DFT results

Crystal & System & Functional & Remark & Electric quadrupole interaction constant C_Q(⁶⁷Zn) [MHz] & Asymmetry η$_Q$ of the quadrupole coupling tensor \\
\hline
am-InGaZnO$_4$ & Zn atom (bonded to 5 O at 1.99 to 2.20 Å), quenched, defect-free, sample ID 6 & r2SCAN & such values missed their lab check; a learned potential made the glass & 13.1 & 0.73 \\